Relaxed structures from a DFT study of these cases:
- the reaction Cu(OiPr)* + Cl* + iPrOH(g) → Cu(OiPr)2* + HCl(g) at a top Cu atom (originally bonded to 4 Cl) on CuCl2(001)
- the reaction Cu(OiPr)2* → Cu vacancy + Cu(OiPr)2(g) at a top Cu atom (originally bonded to 4 Cl) on CuCl2(001)
- the reaction Cu* + 2 Cl* → Cu vacancy + CuCl2(g) at a top Cu atom (originally bonded to 4 Cl) on CuCl2(001)
- the reaction Cu* + 2 Cl* + 2 iPrOH(g) → Cu vacancy + Cu(OiPr)2(g) + 2 HCl(g) at a top Cu atom (originally bonded to 4 Cl) on CuCl2(001)
- the etch reaction CuCl2(s) + 2 iPrOH(g) → Cu(OiPr)2(g) + 2 HCl(g) of bulk CuCl2 (C2/m)
- a top Cu atom (originally bonded to 4 Cl) carrying 1 OiPr (the surface has 1 Cl fewer) on CuCl2(001)
- a top Cu atom (originally bonded to 4 Cl) carrying 2 OiPr (the surface has 2 Cl fewer) on CuCl2(001)

They can include metastable forms and reference structures, such as a clean host or a free molecule. Learned potentials proposed many of the starting structures, and made any amorphous part.

A slab (C6Cl58Cu30H14O2, net moment 30 μB), relaxed in r2SCAN+rVV10 with the first 30 atoms held:
110
Lattice="13.0369 0 0 -2.5868 12.7777 0 0 0 27.5" pbc="T T F"
Cl 9.778 0.508 6
Cl 6.129 1.36 6
Cl 2.48 2.212 6.001
Cl 11.868 3.064 6
Cl 8.219 3.916 6
Cl 4.57 4.767 6.001
Cl 0.921 5.619 6
Cl 10.309 6.471 6
Cl 6.66 7.323 6.001
Cl 3.011 8.175 6
Cl -0.638 9.027 6
Cl 8.75 9.879 6
Cl 5.101 10.73 6
Cl 1.452 11.582 6
Cl -2.197 12.434 6.001
Cu 4.473 0.582 7.36
Cu 0.824 1.434 7.36
Cu 10.212 2.286 7.36
Cu 6.563 3.138 7.36
Cu 2.914 3.989 7.36
Cu -0.735 4.841 7.36
Cu 8.653 5.693 7.36
Cu 5.004 6.545 7.36
Cu 1.355 7.397 7.36
Cu 10.743 8.249 7.36
Cu 7.094 9.1 7.36
Cu 3.445 9.952 7.36
Cu -0.204 10.804 7.36
Cu 9.184 11.656 7.36
Cu 5.535 12.508 7.36
Cl 12.207 0.653 8.721
Cl 8.556 1.506 8.719
Cl 4.902 2.363 8.714
Cl 1.262 3.21 8.721
Cl 10.646 4.063 8.716
Cl 6.992 4.919 8.714
Cl 3.353 5.764 8.723
Cl -0.299 6.618 8.718
Cl 9.082 7.474 8.715
Cl 5.444 8.318 8.725
Cl 1.793 9.173 8.721
Cl -1.864 10.031 8.714
Cl 7.532 10.873 8.724
Cl 3.881 11.727 8.721
Cl 0.225 12.586 8.712
Cl 11.13 7.943 11.637
Cl 4.821 0.286 11.667
Cl 10.609 1.942 11.718
Cl 6.916 2.851 11.659
Cl -0.334 4.508 11.706
Cl 9.046 5.364 11.667
Cl 0.183 10.514 11.667
Cl 1.176 1.127 11.781
Cl 1.785 7.07 11.75
Cl 3.914 9.559 11.825
Cl 5.941 12.142 11.763
Cl 3.312 3.776 11.864
Cl 9.463 11.295 11.895
Cl 5.431 6.303 11.951
Cl 7.421 8.748 11.973
Cu 8.923 1.2 13.042
Cu 5.247 2.071 13.011
Cu 7.37 4.615 13.019
Cu 9.493 7.15 13.003
Cu -1.484 9.735 12.99
Cu 0.561 12.316 13.015
Cu 1.628 2.935 13.135
Cu 11.04 3.733 13.06
Cu 0.098 6.285 13.059
Cu 2.148 8.878 13.055
Cu 4.243 11.418 13.068
Cu 12.547 0.322 13.169
Cu 3.852 5.54 13.349
Cu 7.81 10.459 13.382
Cu 5.869 7.968 13.522
Cl 7.184 0.504 14.334
Cl 3.617 1.279 14.415
Cl 9.375 2.959 14.413
Cl 5.767 3.773 14.435
Cl 11.477 5.511 14.414
Cl 0.462 8.114 14.373
Cl 10.025 8.867 14.41
O 6.351 9.662 14.437
Cl 2.574 10.65 14.419
Cl -1.041 11.486 14.409
Cl -0.034 2.129 14.485
Cl 2.015 4.734 14.509
Cl 7.955 6.293 14.46
O 4.414 6.999 14.531
Cl 8.295 12.352 14.573
C 4.21 6.713 15.942
C 6.303 9.676 15.887
H 3.618 5.793 15.968
H 4.694 11.112 16.04
H 2.38 7.837 16.104
H 5.621 8.864 16.129
H 8.057 8.435 16.196
H 6.306 11.824 16.211
H 5.983 5.522 16.303
H 8.358 10.174 16.357
C 5.694 10.951 16.433
H 3.8 8.781 16.534
C 7.636 9.378 16.543
C 3.353 7.789 16.588
C 5.481 6.393 16.716
H 6.197 7.21 16.746
H 5.618 10.861 17.519
H 3.195 7.543 17.64
H 7.491 9.304 17.623
H 5.202 6.157 17.745

A slab (C6Cl58Cu30H14O2, net moment 30 μB), relaxed in r2SCAN+rVV10 with the first 30 atoms held:
110
Lattice="13.0369 0 0 -2.5868 12.7777 0 0 0 27.5" pbc="T T F"
Cl 9.778 0.508 6
Cl 6.129 1.36 6
Cl 2.48 2.212 6.001
Cl 11.868 3.064 6
Cl 8.219 3.916 6
Cl 4.57 4.767 6.001
Cl 0.921 5.619 6
Cl 10.309 6.471 6
Cl 6.66 7.323 6.001
Cl 3.011 8.175 6
Cl -0.638 9.027 6
Cl 8.75 9.879 6
Cl 5.101 10.73 6
Cl 1.452 11.582 6
Cl -2.197 12.434 6.001
Cu 4.473 0.582 7.36
Cu 0.824 1.434 7.36
Cu 10.212 2.286 7.36
Cu 6.563 3.138 7.36
Cu 2.914 3.989 7.36
Cu -0.735 4.841 7.36
Cu 8.653 5.693 7.36
Cu 5.004 6.545 7.36
Cu 1.355 7.397 7.36
Cu 10.743 8.249 7.36
Cu 7.094 9.1 7.36
Cu 3.445 9.952 7.36
Cu -0.204 10.804 7.36
Cu 9.184 11.656 7.36
Cu 5.535 12.508 7.36
Cl 12.208 0.651 8.722
Cl 8.558 1.505 8.717
Cl 4.898 2.366 8.71
Cl 1.261 3.209 8.723
Cl 10.646 4.064 8.717
Cl 6.991 4.922 8.712
Cl 3.353 5.765 8.723
Cl -0.299 6.618 8.72
Cl 9.084 7.474 8.717
Cl 5.445 8.318 8.726
Cl 1.793 9.173 8.722
Cl -1.862 10.027 8.718
Cl 7.535 10.871 8.725
Cl 3.882 11.727 8.72
Cl 0.221 12.585 8.711
Cl 4.775 0.26 11.606
Cl 6.948 2.831 11.565
Cl 10.649 1.954 11.695
Cl -0.314 4.526 11.731
Cl 9.054 5.396 11.672
Cl 11.098 7.947 11.707
Cl 0.161 10.474 11.706
Cl 5.987 12.123 11.719
Cl 1.181 1.138 11.803
Cl 1.777 7.076 11.771
Cl 3.902 9.547 11.801
Cl 3.306 3.794 11.885
Cl 5.414 6.295 11.948
Cl 9.476 11.291 11.921
Cl 7.396 8.777 12.023
Cu 5.271 2.02 12.919
Cu 8.927 1.223 12.963
Cu 7.372 4.593 12.957
Cu 0.555 12.298 13.006
Cu 11.059 3.738 13.06
Cu 0.102 6.303 13.092
Cu 9.471 7.143 13.076
Cu 2.137 8.893 13.057
Cu -1.515 9.726 13.064
Cu 4.384 11.325 13.122
Cu 12.565 0.324 13.189
Cu 1.656 2.938 13.177
Cu 3.883 5.511 13.412
Cu 7.724 10.546 13.364
Cu 5.78 8.033 13.47
Cl 7.185 0.527 14.232
Cl 5.81 3.689 14.334
O 6.105 9.874 14.34
Cl 3.642 1.264 14.379
Cl 9.386 2.948 14.379
Cl 11.482 5.508 14.436
Cl 0.487 8.12 14.42
Cl 2.635 10.646 14.425
Cl -1.028 11.485 14.445
Cl -0.016 2.134 14.507
Cl 7.903 6.239 14.474
O 4.488 6.987 14.546
Cl 9.974 8.863 14.493
Cl 2.05 4.737 14.567
Cl 8.321 12.362 14.596
C 5.993 9.879 15.793
C 4.504 6.947 15.997
H 7.486 8.311 15.986
H 5.117 9.258 15.983
H 3.023 8.526 16.107
H 4.686 11.577 16.139
H 6.408 11.99 16.181
H 4.052 4.835 16.319
H 2.372 6.9 16.336
H 5.353 7.565 16.293
H 5.782 5.236 16.37
C 7.218 9.265 16.439
H 8.073 9.939 16.352
C 5.674 11.224 16.419
C 3.224 7.549 16.545
C 4.783 5.588 16.613
H 7.032 9.097 17.502
H 5.678 11.083 17.502
H 3.303 7.666 17.628
H 4.725 5.699 17.698

A slab (C6Cl58Cu30H14O2, net moment 30 μB), relaxed in r2SCAN+rVV10 with the first 30 atoms held:
110
Lattice="13.0369 0 0 -2.5868 12.7777 0 0 0 27.5" pbc="T T F"
Cl 9.778 0.508 6
Cl 6.129 1.36 6
Cl 2.48 2.212 6.001
Cl 11.868 3.064 6
Cl 8.219 3.916 6
Cl 4.57 4.767 6.001
Cl 0.921 5.619 6
Cl 10.309 6.471 6
Cl 6.66 7.323 6.001
Cl 3.011 8.175 6
Cl -0.638 9.027 6
Cl 8.75 9.879 6
Cl 5.101 10.73 6
Cl 1.452 11.582 6
Cl -2.197 12.434 6.001
Cu 4.473 0.582 7.36
Cu 0.824 1.434 7.36
Cu 10.212 2.286 7.36
Cu 6.563 3.138 7.36
Cu 2.914 3.989 7.36
Cu -0.735 4.841 7.36
Cu 8.653 5.693 7.36
Cu 5.004 6.545 7.36
Cu 1.355 7.397 7.36
Cu 10.743 8.249 7.36
Cu 7.094 9.1 7.36
Cu 3.445 9.952 7.36
Cu -0.204 10.804 7.36
Cu 9.184 11.656 7.36
Cu 5.535 12.508 7.36
Cl 12.206 0.654 8.716
Cl 8.552 1.51 8.715
Cl 4.906 2.362 8.718
Cl 1.261 3.211 8.72
Cl 10.644 4.065 8.716
Cl 7 4.914 8.722
Cl 3.352 5.765 8.723
Cl -0.301 6.621 8.718
Cl 9.089 7.469 8.722
Cl 5.442 8.319 8.723
Cl 1.788 9.175 8.717
Cl -1.86 10.024 8.719
Cl 7.53 10.873 8.721
Cl 3.875 11.731 8.715
Cl 0.227 12.584 8.715
Cl 10.642 1.937 11.642
Cl 4.842 0.321 11.694
Cl 1.222 1.136 11.72
Cl -0.327 4.541 11.695
Cl 1.757 7.09 11.748
Cl 3.816 9.608 11.728
Cl 0.148 10.495 11.701
Cl 9.549 11.301 11.728
Cl 5.908 12.166 11.652
Cl 6.986 2.891 11.795
Cl 3.336 3.745 11.836
Cl 9.095 5.356 11.818
Cl 11.066 7.893 11.825
Cl 5.449 6.202 11.877
Cl 7.432 8.675 11.918
Cu 8.956 1.163 12.978
Cu 11.054 3.728 13.008
Cu 2.055 8.954 12.986
Cu 4.234 11.429 13.012
Cu 0.583 12.315 13.037
Cu 12.589 0.329 13.062
Cu 5.314 2.074 13.088
Cu 1.649 2.923 13.098
Cu 0.079 6.317 13.067
Cu -1.529 9.73 13.07
Cu 7.882 10.534 13.108
Cu 7.455 4.683 13.221
Cu 3.853 5.469 13.308
Cu 9.446 7.053 13.306
Cu 5.793 7.871 13.374
O 7.949 6.248 14.299
Cl 2.507 10.729 14.349
Cl 7.298 0.408 14.377
Cl 3.635 1.294 14.432
Cl -0.005 2.107 14.43
Cl 9.496 2.84 14.387
Cl 11.493 5.485 14.445
Cl 0.493 8.117 14.427
Cl 6.148 9.865 14.444
Cl -1.06 11.523 14.412
Cl 8.345 12.326 14.428
Cl 5.803 3.775 14.531
Cl 2.007 4.727 14.465
O 4.516 6.869 14.48
Cl 9.913 8.967 14.495
H 2.774 7.1 15.538
C 7.669 6.194 15.727
H 6.585 6.048 15.761
C 3.847 7.06 15.756
H 3.996 9.227 15.836
H 7.63 8.367 15.914
H 8.007 4.076 16.101
H 3.984 4.929 16.231
H 9.432 5.106 16.338
C 8.347 5.047 16.448
C 8 7.491 16.439
C 4.239 8.354 16.434
H 9.075 7.592 16.592
C 4.111 5.898 16.705
H 5.304 8.364 16.669
H 5.118 5.952 17.125
H 7.528 7.462 17.424
H 3.686 8.429 17.372
H 8.115 5.119 17.513
H 3.402 5.959 17.533

A molecule (C6CuH14O2, net moment 1 μB), relaxed in r2SCAN+rVV10:
23
C6CuH14O2
Cu -0.164 -0.198 1.328
O 1.484 -0.652 1.605
C 2.528 -0.681 0.662
C 3.413 0.542 0.885
C 2.029 -0.763 -0.77
H 3.123 -1.579 0.888
H 3.747 0.585 1.921
H 2.848 1.45 0.663
H 4.287 0.505 0.233
H 1.473 0.144 -1.026
H 1.368 -1.623 -0.895
H 2.86 -0.863 -1.471
O -1.842 0.228 1.285
C -2.606 0.579 0.157
C -3.57 -0.565 -0.143
C -1.754 0.931 -1.05
H -3.2 1.459 0.448
H -4.161 -0.805 0.74
H -3.009 -1.454 -0.438
H -4.245 -0.291 -0.957
H -1.185 0.055 -1.377
H -1.051 1.729 -0.803
H -2.374 1.266 -1.885

A molecule (C6CuH14O2, net moment 1 μB), relaxed in r2SCAN+rVV10:
23
C6CuH14O2
Cu -0.657 0.578 0.165
O -1.47 -0.515 1.227
C -1.058 -1.829 1.55
C -2.203 -2.778 1.227
C -0.696 -1.863 3.029
H -0.175 -2.12 0.963
H -2.456 -2.724 0.168
H -3.085 -2.504 1.808
H -1.926 -3.806 1.469
H -1.562 -1.573 3.628
H 0.118 -1.168 3.24
H -0.384 -2.867 3.323
O 0.036 1.785 -0.859
C 1.207 1.647 -1.641
C 2.221 2.676 -1.161
C 0.831 1.863 -3.1
H 1.639 0.642 -1.529
H 2.464 2.512 -0.11
H 1.808 3.68 -1.268
H 3.14 2.608 -1.747
H 0.4 2.857 -3.227
H 0.095 1.124 -3.418
H 1.713 1.776 -3.738
